Calculated properties

compound  space group  system  method  remark  result
LaAgGa2Al(100) slab  I-4m2  4.3-Å-thick slab  PBEsol  -  electronic density of states near the Fermi level (within about 0.2 eV) 0.621 states/eV per atom
Au4Al(001) slab  P213  3.5-Å-thick slab  PBEsol  doubtful  electronic density of states near the Fermi level (within about 0.2 eV) 0.293 states/eV per atom
PtSeTe  P21/m  (001) surface, 13.6 Å film  HSE06  doubtful  electronic density of states near the Fermi level (within about 0.2 eV) 0.239 states/eV per atom
HfTi2Ga2  P4/mbm  -  HISS  -  electronic density of states near the Fermi level (within about 0.2 eV) 0.674 states/eV per atom
Mg3Au2In(110) slab  Pmc21  11.9-Å-thick slab  HSE06  doubtful  electronic density of states near the Fermi level (within about 0.2 eV) 0.298 states/eV per atom
LuCuAl(10-10) slab  P-62m  18.1-Å-thick slab  BEEF-vdW  doubtful  electronic density of states near the Fermi level (within about 0.2 eV) 0.551 states/eV per atom
NbPt2  I4/mmm  (110) surface, 11.9 Å film  HISS  -  electronic density of states near the Fermi level (within about 0.2 eV) 0.391 states/eV per atom
Ca4Zn3In  I4/mmm  -  N12  -  electronic density of states near the Fermi level (within about 0.2 eV) 0.603 states/eV per atom
RuAl8(001) slab  I4/mmm  7.8-Å-thick slab  r²SCAN  doubtful  electronic density of states near the Fermi level (within about 0.2 eV) 0.320 states/eV per atom
LaRhAsF  P4/nmm  -  HISS  doubtful: the average over energy may be far from the value at the Fermi level itself, and can even change the other way  electronic density of states near the Fermi level (within about 0.2 eV) 0.172 states/eV per atom
Hf4CN(110) slab  I41md  10.7-Å-thick slab  HSE06  -  electronic density of states near the Fermi level (within about 0.2 eV) 0.468 states/eV per atom
Zr6AlN(11-20) slab  R-3  4.2-Å-thick slab  N12  -  electronic density of states near the Fermi level (within about 0.2 eV) 1.338 states/eV per atom
Ti3CoS6  R-3  (11-20) surface, 5.7 Å film  r²SCAN  -  electronic density of states near the Fermi level (within about 0.2 eV) 0.550 states/eV per atom
CaInF6(001) slab  Fm-3m  17.2-Å-thick slab  r2SCAN+D3(BJ)  -  electronic density of states near the Fermi level (within about 0.2 eV) 2.000 states/eV per atom
Rh2ZnIn2  P4/mbm  (100) surface, 13.0 Å film  vdW-DF2  -  electronic density of states near the Fermi level (within about 0.2 eV) 0.488 states/eV per atom
CaTi2Ga4(100) slab  I4/mmm  6.8-Å-thick slab  r²SCAN  -  electronic density of states near the Fermi level (within about 0.2 eV) 0.727 states/eV per atom
Sr2InSn(110) slab  Fm-3m  8.5-Å-thick slab  HSE06  -  electronic density of states near the Fermi level (within about 0.2 eV) 0.475 states/eV per atom
Y4HfRh5  P4/mmm  -  vdW-DF3-opt1  -  electronic density of states near the Fermi level (within about 0.2 eV) 0.497 states/eV per atom
Bi2Pd(110) slab  Fm-3m  9.5-Å-thick slab  r2SCAN+SOC  doubtful  electronic density of states near the Fermi level (within about 0.2 eV) 0.545 states/eV per atom
Sc4SnBiN2(11-20) slab  P-6m2  8.3-Å-thick slab  HSE06  -  electronic density of states near the Fermi level (within about 0.2 eV) 0.522 states/eV per atom
RuB(100) slab  I41md  8.5-Å-thick slab  rev-vdW-DF2  -  electronic density of states near the Fermi level (within about 0.2 eV) 0.687 states/eV per atom
IrNi2  I4/mmm  -  HSE12  -  electronic density of states near the Fermi level (within about 0.2 eV) 0.686 states/eV per atom; average v_F 5.623 10⁵ m/s
Nb2Mo2CN3  P2/m  -  HSEsol  -  electronic density of states near the Fermi level (within about 0.2 eV) 0.196 states/eV per atom
TaPd8  I4/mmm  (100) surface, 4.1 Å film  r²SCAN  -  electronic density of states near the Fermi level (within about 0.2 eV) 1.157 states/eV per atom